Calculations on Pb replacing Mg in Mg₃Y₃Au₂Al (space group P31m) (site fraction 1/9) with DFT-r2SCAN yield a density of states N(E) averaged over approximately EF ± 0.4 eV of 0.482 states/eV per atom.
With DFT-HSE06, we obtain for a neutral Mg interstitial in Mg₂YSnN (space group P4/mmm) (30-atom host supercell) a density of states N(E) averaged over approximately EF ± 0.4 eV of 0.183 states/eV per atom.